When chlorine interstitial at the Lomer edge dislocation in silicon in Fd-3m, no. 227 (Burgers vector 1/2⟨110⟩, line along ⟨110⟩, glide plane (001), core structure: 5/7 ring, one defect per 15.4 Å of line) is calculated with r²SCAN (remark: the crystal between the cell's cores is strongly sheared), the distance from Cl to its nearest atom (in the bulk, charge +1) is 2.14 Å and the Löwdin charge of Cl (in the bulk, charge +1) is 0.00 e.